{"formula": "SnLa3O", "sg": "R-3m, rhombohedral", "case": "chlorine-for-oxygen substitution (ClO), 1/7 substitution", "xc": "PBEsol", "DOS within ~0.4 eV of E_F [states/eV per atom]": 0.922}
{"formula": "AgPd3La2P4", "sg": "C222, orthorhombic", "case": "platinum-for-palladium substitution (PtPd) (4-fold site), 1/9 substitution", "xc": "r2SCAN+SOC", "DOS within ~0.4 eV of E_F [states/eV per atom]": 0.326}
{"formula": "Co3Ru7", "sg": "P-6m2, hexagonal", "case": "gallium-for-cobalt substitution (GaCo) (site 2 of 2), 16.7% Ga substitution", "xc": "HSE06", "DOS within ~0.4 eV of E_F [states/eV per atom]": 0.578, "DOS spin polarization near E_F [%]": 7.83, "cell spin magnetic moment [Bohr magnetons]": 11.2, "largest on-site spin moment [Bohr magnetons]": 2.326}
{"formula": "TiNb2Ta3C6", "sg": "P-1, triclinic", "case": "boron-for-carbon substitution (BC) (next to 2 Nb, 3 Ta and 1 Ti), 1/12 substitution", "xc": "PBEsol", "DOS within ~0.4 eV of E_F [states/eV per atom]": 0.335}
{"formula": "MoNb2TaS8", "sg": "Cm, monoclinic", "xc": "vdW-DF2", "DOS within ~0.4 eV of E_F [states/eV per atom]": 0.600}
{"formula": "MgTaPd6", "sg": "P4/mmm", "case": "In substituting for Mg, 1 in 4", "xc": "rev-vdW-DF2", "DOS within ~0.4 eV of E_F [states/eV per atom]": 0.457}
{"formula": "GaZn8Mg3", "sg": "Cm, monoclinic", "case": "neutral boron interstitial defect (B_i), 36 atoms per supercell", "xc": "PBEsol", "DOS within ~0.4 eV of E_F [states/eV per atom]": 0.281}
{"formula": "ZnIrMg4", "sg": "I4/m, tetragonal", "case": "rhodium-for-iridium substitution (RhIr), 1/10 substitution", "xc": "PBEsol", "DOS within ~0.4 eV of E_F [states/eV per atom]": 0.432}
{"formula": "Ti4CO3", "sg": "Pm-3m, cubic", "xc": "GW (G0W0@PBEsol)", "DOS within ~0.4 eV of E_F [states/eV per atom]": 0.578}
{"formula": "PtMo2C", "sg": "P-3m1, trigonal", "case": "sulfur-for-carbon substitution (SC), 1/9 substitution", "xc": "r2SCAN+SOC", "DOS within ~0.4 eV of E_F [states/eV per atom]": 0.718}
{"formula": "Cu2AgI4", "sg": "I-4, tetragonal", "case": "tellurium-for-iodine substitution (TeI), 1/20 substitution", "xc": "HSE06", "DOS within ~0.4 eV of E_F [states/eV per atom]": 0.600}
{"formula": "VSi2", "sg": "P3212", "case": "Zn substituting for Si, 1 in 18", "xc": "BEEF-vdW", "DOS within ~0.4 eV of E_F [states/eV per atom]": 0.473}
{"formula": "Au4MgSr2Ge3", "sg": "C222, orthorhombic", "xc": "vdW-DF-cx", "DOS within ~0.4 eV of E_F [states/eV per atom]": 0.400}
{"formula": "ZnY6Se5", "sg": "C2/m, monoclinic", "case": "neutral yttrium vacancy defect (VY) (site 1 of 2), 36 atoms per supercell", "xc": "HSE12s", "DOS within ~0.4 eV of E_F [states/eV per atom]": 0.315}
{"formula": "NbFeCo4", "sg": "F-43m", "case": "neutral Nb vacancy, 24-atom cell", "xc": "PBEsol", "DOS within ~0.4 eV of E_F [states/eV per atom]": 1.232, "DOS spin polarization near E_F [%]": -53.58, "cell spin magnetic moment [Bohr magnetons]": 30.38, "largest on-site spin moment [Bohr magnetons]": 2.753}
{"formula": "Ga3N2P", "sg": "P3m1, trigonal", "case": "neutral gallium vacancy defect (VGa) (next to 3 N), 24 atoms per supercell", "xc": "HSE06", "DOS within ~0.4 eV of E_F [states/eV per atom]": 0.257}
{"formula": "gamma-Nb4N3", "sg": "I4/mmm", "xc": "SOGGA11", "DOS within ~0.4 eV of E_F [states/eV per atom]": 0.403}
{"formula": "AgIn6Au5Sn3", "sg": "P1", "case": "neutral Sn-on-Au antisite (next to 1 Ag, 6 In and 1 Sn), 30-atom cell", "xc": "r2SCAN+D3(BJ)-ATM", "DOS within ~0.4 eV of E_F [states/eV per atom]": 0.319}
{"formula": "Hf3SSe3Te2", "sg": "P3m1, trigonal", "case": "antimony-for-sulfur substitution (SbS), 1/4 substitution", "xc": "optB88-vdW", "DOS within ~0.4 eV of E_F [states/eV per atom]": 0.225}
{"formula": "Cu3MoTi4", "sg": "P4/mmm, tetragonal", "xc": "PBEsol", "DOS within ~0.4 eV of E_F [states/eV per atom]": 1.081, "DOS spin polarization near E_F [%]": 3.31, "largest on-site spin moment [Bohr magnetons]": 0.555}
{"formula": "MoNbTa2S8", "sg": "Pmm2, orthorhombic", "case": "tellurium-for-sulfur substitution (TeS) (next to 2 Mo and 1 Ta), 1/16 substitution", "xc": "rVV10", "DOS within ~0.4 eV of E_F [states/eV per atom]": 0.594}
{"formula": "W5Ti2C3N4", "sg": "P3m1, trigonal", "xc": "r2SCAN+SOC", "DOS within ~0.4 eV of E_F [states/eV per atom]": 0.361}
{"formula": "Al9Cu4Ni2", "sg": "P-3m1, trigonal", "case": "iron-for-nickel substitution (FeNi), 1/6 substitution", "xc": "PBEsol", "DOS within ~0.4 eV of E_F [states/eV per atom]": 0.228}
{"formula": "NiPt2Fe", "sg": "P4/mmm, tetragonal", "case": "indium-for-nickel substitution (InNi), 1/8 substitution", "xc": "r²SCAN", "DOS within ~0.4 eV of E_F [states/eV per atom]": 0.661, "DOS spin polarization near E_F [%]": -61.81, "largest on-site spin moment [Bohr magnetons]": 3.499}